| Formula | Symmetry | Case | Theory | Remark | Formation energy from the elements [eV atom⁻¹] | experimental value |
|---|---|---|---|---|---|---|
| Eu4Zn3Si5 | P-6m2 | - | PBE+U | - | -0.43 | - |
| Ge6 Si5 Sn1 | P3m1, no. 156 | - | PET-MAD-S 1.6 (machine-learned potential) | - | 0.04 | - |
| N4 Nb1 Ta3 | C2/m, no. 12 | - | PET-OMat-S (machine-learned potential) | - | -1.10 | - |
| Al1 Mo1 N1 | P4/nmm, no. 129 | - | GGA-PBE | - | -0.14 | - |
| Mn1 Rh2 Si1 | Fm-3m, no. 225 | - | GGA-PBE | - | -0.54 | - |
| zinc blende SnGe | - | - | GGA-PBEsol | - | 0.02 | - |
| B3 Ba3 Ca1 F3 Mg2 O9 | R3, no. 146 | - | PBE+D3 | - | -2.99 | - |
| IrAl3 | P63/mmc | - | GGA-PBE | - | -0.67 | - |
| Br1 Cs2 I5 Pb1 | I4mm, no. 107 | - | r²SCAN | - | -1.20 | - |
| Hf1 Se2 Te2 Zr1 | - | ultrathin sheet | AM05 | - | -1.11 | - |
| Mg2 Pb1 Pt1 | P6_3/mmc, no. 194 | - | PET-OMat-S (machine-learned potential) | - | -0.36 | - |
| titanite-type MnSi2O5 | - | - | PBE+U | - | -2.87 | - |
| K2CdHgCl6 | P4/mmm | - | GGA-PBEsol | - | -1.29 | - |
| Nb2ZrSiO8 | Pmm2 | - | GGA-PBE | doubtful: it includes the strain energy of another functional's geometry | -2.46 | - |
| Zr6Co16Si7 G phase | - | - | GGA-PBE | - | -0.68 | - |
| La1 Lu1 Mg1 O4 | I4mm, no. 107 | - | MACE-MPA-0 (machine-learned potential) | - | -3.25 | - |
| Hf1 Mo1 O8 Ti2 | Cmmm, no. 65 | - | GGA-PBE | doubtful: it includes the strain energy of another functional's geometry | -2.87 | - |
| Si3 Ti5 | I4/mcm, no. 140 | - | rev-vdW-DF2 | doubtful: it includes the strain energy of another functional's geometry | -0.72 | Si3 Ti5 (P63/mcm): formation enthalpy -0.75 eV/atom (298 K) |
| Pd1 S2 Te2 V1 | P2/m, no. 10 | - | r²SCAN | - | -0.42 | - |
| PbHgSeTe | R3m | - | GGA-PBE | - | -0.22 | - |
| Al1 Ga3 N4 | P3m1, no. 156 | - | DFT-LDA | doubtful: it includes the strain energy of another functional's geometry | -1.04 | - |
| Ag1 Ni1 S2 Se2 | P2/m, no. 10 | - | GGA-PBE | doubtful: it includes the strain energy of another functional's geometry | -0.09 | - |
| In4 Pd1 | C2/m, no. 12 | - | PET-OMat-S (machine-learned potential) | - | -0.15 | - |
| Ge1 Pb2 Sn3 | Imm2, no. 44 | - | PET-MAD-S 1.6 (machine-learned potential) | - | 0.12 | - |